Calculated properties

magnesium cadmium telluride MgCd4Te5 [R3m, No. 160], Bi dopant on a Te site (Bi_Te) (site 4 of 5), 1 in 20 by r²SCAN (remark: doubtful: the moment doesn't fit the electron count, so bands are partly filled on this k-mesh) → total magnetic moment per cell 0.778 μ_B, largest local spin magnetic moment μ_spin 0.231 μ_B